Computed values

Calculations on triclinic CoY6I10 (P-1, No. 2) with r2SCAN+U+rVV10 yield a calculated direct gap E_g^dir of 0.35 eV.

With HSE06, we obtain for hexagonal YCsSe2 (P63/mmc, No. 194) a calculated direct gap E_g^dir of 3.49 eV.

When HgGa2S4 (I-4) is measured, the smallest direct gap is 2.84 eV and the density is 4.9 g/cm³. Calculations on HgGa2S4 (I-4) with HSEsol yield a calculated direct gap E_g^dir of 2.66 eV, a crystal density of 5.02 g/cm³ and an energy relative to competing phases of -43 meV/atom.

Calculations on cubic TaRbBr6 (F-43m, No. 216) with HSEsol yield a calculated direct gap E_g^dir of 2.84 eV, a calculated electronic band gap E_g with SOC included of 2.67 eV, a crystal density of 4.24 g/cm³ and an energy relative to competing phases of -37 meV/atom.

Calculations on tetragonal PtRb2I4 (P4/mmm, No. 123) with HSE06 yield a calculated direct gap E_g^dir of 2.53 eV, a crystal density of 4.35 g/cm³ and an energy relative to competing phases of -9 meV/atom.

Calculations on rhombohedral BaHfB2O6 (R-3, No. 148) with HSE06 yield a calculated direct gap E_g^dir of 6.61 eV.

Calculations on rhombohedral BiLuSe3 (R3m, No. 160) with HSE06 yield a calculated direct gap E_g^dir of 1.45 eV.

Calculations on trigonal BaB2O3F2 (P321, No. 150) with r2SCAN yield a calculated direct gap E_g^dir of 7.84 eV.

Calculations on orthorhombic CdLuTlTe3 (Cmcm, No. 63) with HSE06 yield a calculated direct gap E_g^dir of 2.18 eV.

Calculations on Cs2RbHgF5 (Ima2) with HSE06 yield a calculated direct gap E_g^dir of 3.67 eV.

Calculations on tetragonal Sn2Cs2S5 (I-42m, No. 121) with HSE06 yield a calculated direct gap E_g^dir of 2.80 eV.

With HSE06, we obtain for HoLuS3 (R32) (remark: 4f levels left out) a calculated direct gap E_g^dir of 3.66 eV.